1. Ba2AlBiO6 (Fm-3m, No. 225): TASK computed min. direct gap 0.960 eV